## ordered Zr0.5Hf0.5O2 (P21/m, no. 11), lattice parameters set to ZrTiO4 values
PBEsol results
remark: doubtful
hole mass (harmonic mean over directions): 1.201 m_e

## ordered Sn0.5Si0.5C (P3m1, no. 156), biaxial ε∥ = +1.2%, (0001) plane
RPBE results
hole mass (harmonic mean over directions): 0.441 m_e